formula	system	method	remark	E<sub>form</sub>,min + E<sub>mig</sub> (long-range), charge +1 [eV]
interstitial H in amorphous In-Sn oxide (In:Sn = 5:1)	155-atom sample no. 4, Fermi level at the conduction band minimum, against ½H2	r2SCAN	a learned potential made the glass; the activation energy is too high, to judge by measurements on In-Ga-Zn oxides	-0.48
interstitial hydrogen in amorphous indium hafnium oxide (In:Hf = 5:1)	structure 1, 155 atoms per cell, E<sub>F</sub> = E<sub>C</sub>, μ = ½E(H<sub>2</sub>)	HSE06	a learned potential made the glass; the activation energy is too high, to judge by measurements on In-Ga-Zn oxides	0.30
a-SnO<sub>2</sub> with interstitial H	structure 4, 156 atoms per cell, E<sub>F</sub> = E<sub>C</sub>, μ = ½E(H<sub>2</sub>)	HSE06	a learned potential made the glass; the activation energy is too high, to judge by measurements on In-Ga-Zn oxides	-0.79
interstitial hydrogen in amorphous indium germanium oxide (In:Ge = 5:1)	structure 6, 155 atoms per cell, E<sub>F</sub> = E<sub>C</sub>, μ = ½E(H<sub>2</sub>)	DD-PBE0	a learned potential made the glass; the activation energy is too high, to judge by measurements on In-Ga-Zn oxides	0.13